Calculated properties

(1 1 0) MgZn2Cl6 surface (C2/c) by r2SCAN+rVV10 => ionization energy 7.8 eV
(1 1 1) Cu8HfTa7O24 surface (P2) by r2SCAN (remark: perhaps lowered by a distortion) => surface energy 0.8 J/m2
RbKBi(BO3)(CO3) (R-3m) by r2SCAN+rVV10, without spin-orbit coupling, averaged at 300 K, over all directions => mean hole mass 2.31 mₑ
CuCd2AlTe4 (I-42m) by r2SCAN => formation energy -0.5 eV/atom
Sr16Co7PdMo8O48 (P1) by r2SCAN+U => bulk modulus 148 GPa
TiVO4(OH) (P21/c), (1 0 0) slab by r2SCAN+U+rVV10 => surface energy 0.6 J/m2
Ba2BiInS5 (Pnma) by HSE06 => theoretical least direct gap 3.06 eV, theoretical band gap with spin-orbit coupling 2.64 eV; vs experiment: Ba2BiInS5 (Cmc21): band gap 1.55 eV
RbAg2Te2 (P21/m) by r2SCAN+rVV10 => theoretical band gap 0.0 eV